NbTa2SiC4 [P3m1] by GGA-PBEsol => bulk elastic modulus 213 GPa
CsSbTe2 [R3m] by PET-OMat-S (machine-learned potential) => bulk elastic modulus 22 GPa
GaBr2I [C2/m] by rev-vdW-DF2 => bulk elastic modulus 18 GPa
Co3Pd [Pmmn] by GGA-PBEsol => bulk elastic modulus 227 GPa